wurtzite AlN (P6₃mc, hexagonal), Pt-for-Al substitution, charge 0, spin 3/2, about C3v symmetry, nucleus: Al with 4 N at 1.89 to 1.91 Å, 5.02 Å from the atom with the most spin by PBEsol on HSE06 geometries => ²⁷Al quadrupolar coupling constant 2.24 MHz, spin density integrated over the atom's Voronoi cell 0.005 electrons